{"compound": "WV", "space_group": "Fd-3m", "system": "-0.75% equibiaxial strain in (111)", "method": "r2SCAN", "cell volume per atom [Å³ per atom]": 15}
{"compound": "Ga2Au2YSr", "space_group": "P-3m1", "method": "r2SCAN", "cell volume per atom [Å³ per atom]": 23}
{"compound": "AlSe", "space_group": "R3m", "method": "PBEsol+D3(BJ)", "cell volume per atom [Å³ per atom]": 23}
{"compound": "titanium(IV) nitride (Ti3N4)", "space_group": "R-3m", "method": "AM05", "cell volume per atom [Å³ per atom]": 10}
{"compound": "CrB-type YSi", "space_group": "Cmcm", "system": "-1.5% biaxial strain in the (100) plane", "method": "r2SCAN", "cell volume per atom [Å³ per atom]": 21}
{"compound": "AlW4Ge", "space_group": "I422", "method": "r2SCAN", "cell volume per atom [Å³ per atom]": 15}
{"compound": "Ni8Re", "space_group": "I4/mmm", "method": "vdW-DF2", "cell volume per atom [Å³ per atom]": 12}
{"compound": "InBSb2", "space_group": "P-4m2", "system": "-2% uniaxial strain along [100]", "method": "HSE12s", "cell volume per atom [Å³ per atom]": 25}
{"compound": "HfZr2C2N", "space_group": "P-3m1", "method": "MS2", "cell volume per atom [Å³ per atom]": 12}
{"compound": "GaFeRhCo", "space_group": "Pmmm", "method": "PBEsol", "cell volume per atom [Å³ per atom]": 12}
{"compound": "NbTaK2O6", "space_group": "Imm2", "method": "HSE06", "cell volume per atom [Å³ per atom]": 13}
{"compound": "CuAuV2", "space_group": "P4/mmm", "method": "LDA", "cell volume per atom [Å³ per atom]": 13}